Calculated properties

## TlCuTe [Pnma], temperature: 300, doping: 20
r²SCAN results
complexity factor Nv*K* at an electron doping level of 10²⁰ cm⁻³ and T = 300 K: 1.8
thermoelectric power factor (PF) anisotropy ratio, best/worst axis, with electron doping optimized for the best axis (T = 300 K): 1.9
p-type Fermi surface complexity factor Nv*K* at 10²⁰ cm⁻³ and 300 K: 1.7
best-to-worst-axis S²σ ratio at room temperature, at the hole concentration that maximizes the best-axis S²σ: 3.8
two-signed S(300 K): -30 uV/K